Calculated properties

When the abstraction reaction SiCl4 + GeH3 → SiCl3 + GeH3Cl in the gas phase is calculated with PBE0-D3(BJ)//ωB97X-D3(BJ), the reaction enthalpy at 298 K is 41.3 kJ/mol.
When the gas-phase ligand exchange between Sn(N(CH3)2)4 and BH3 yielding SnH(N(CH3)2)3 and BH2N(CH3)2 is calculated with r2SCAN-D4//ωB97X-D3(BJ) (remark: not checked against measurements), the reaction enthalpy at 298 K is -169.9 kJ/mol.
We ran PW6B95-D3(BJ)//ωB97X-D3(BJ) on the gas-phase reaction WCl5 + Si(NH2)(OSiH3)3 → W(NHSi(OSiH3)3)Cl4 + HCl (second reactant: a molecular model of an amino group on oxide; surface modeled: silicon oxynitride) (remark: not checked against measurements; strong spin-orbit coupling is left out) and found that its reaction enthalpy at 298 K is -33.2 kJ/mol.
We ran r2SCAN-D4//ωB97X-D3(BJ) on the gas-phase reaction Al(CH3CH(CH3)O)(CH3)2 + Cl → Al(CH3CH(CH2)O)(CH3)2 + HCl, an abstraction and found that its reaction enthalpy at 298 K is -19.5 kJ/mol.
We ran PW6B95-D3(BJ)//ωB97X-D3(BJ) on the gas-phase abstraction Sc(Me-amd)Cp2 + CH3 → Sc(CH3NC(CH3)NCH2)Cp2 + CH4 (Me-amd: N,N'-dimethylacetamidinate) (remark: the same calculation in ωB97M-V missed its lab check on transition metals' reaction enthalpies) and found that its reaction enthalpy at 298 K is -92.5 kJ/mol.
When the metathesis reaction SiHI2CH3 + Al(CH3)3 → SiI2(CH3)2 + AlH(CH3)2 in the gas phase is calculated with ωB97M-V//ωB97X-D3(BJ) (remark: not checked against measurements), the reaction enthalpy at 298 K is -13.3 kJ/mol, the Gibbs energy of reaction at 100 °C and 1 bar is -10.9 kJ/mol, the Gibbs energy of reaction at 200 °C and 1 bar is -10.7 kJ/mol, the Gibbs energy of reaction at 300 °C and 1 bar is -10.5 kJ/mol and the Gibbs energy of reaction at 400 °C and 1 bar is -10.3 kJ/mol.
When the gas-phase protolysis TiCl4 + HBr → TiBrCl3 + HCl is calculated with CCSD(T)//ωB97X-D3(BJ) (remark: the same calculation in ωB97M-V missed its lab check on transition metals' reaction enthalpies), the reaction enthalpy at 298 K is -3.3 kJ/mol.
We ran PW6B95-D3(BJ)//ωB97X-D3(BJ) on the metathesis reaction In(C2H5)(CH3)2 + Zn(C2H5)2 → In(C2H5)2(CH3) + Zn(C2H5)(CH3) in the gas phase (remark: not checked against measurements) and found that its reaction enthalpy at 298 K is -4.3 kJ/mol.